Formula & Symmetry & Case & Functional & Remark & Result \\
\hline
Zr3Zn3N & Fd-3m & - & HSE12 & - & density of states within about 0.4 eV of the Fermi level 0.485 states/eV per atom \\
Ti3Pt2PdZn2Al & Amm2, no. 38 & manganese incorporated on the titanium sublattice (Mn_Ti) (site 1 of 2), Mn doping level: 16.7% & r2SCAN meta-GGA & doubtful: the cells may be in different spin or electronic states, so their differences needn't come from the stated change & density of states within about 0.4 eV of the Fermi level 0.540 states/eV per atom \\
nickel aluminate & I4_1/amd, no. 141 & mercury incorporated on the aluminum sublattice (Hg_Al), substituted fraction x = 1/8 & r2SCAN meta-GGA & - & density of states within about 0.4 eV of the Fermi level 0.153 states/eV per atom; spin polarisation near the Fermi level -71.36 %; net spin moment of the cell 8.997 μB; largest spin moment on one atom 1.742 μB \\
Y2Pd4GaSn3 & P-4m2, no. 115 & - & r2SCAN meta-GGA & - & density of states within about 0.4 eV of the Fermi level 0.470 states/eV per atom \\
ScNi8P2 & C2/m, no. 12 & - & vdW-DF3-opt1 & - & density of states within about 0.4 eV of the Fermi level 0.820 states/eV per atom \\
YPt5As & P4/mmm, no. 123 & neutral vacancy on the platinum sublattice (V_Pt) (10-fold site), supercell size: 28 atoms & r2SCAN+D3(BJ)+SOC & - & density of states within about 0.4 eV of the Fermi level 0.286 states/eV per atom \\
ZrRhAu & I4mm, no. 107 & manganese incorporated on the rhodium sublattice (Mn_Rh), substituted fraction x = 1/9 & r2SCAN meta-GGA & - & density of states within about 0.4 eV of the Fermi level 0.477 states/eV per atom; spin polarisation near the Fermi level -5.39 %; net spin moment of the cell 4.839 μB; largest spin moment on one atom 4.292 μB \\
KTiS2 & R3m, no. 160 & - & HSE06 hybrid DFT & - & density of states within about 0.4 eV of the Fermi level 0.513 states/eV per atom \\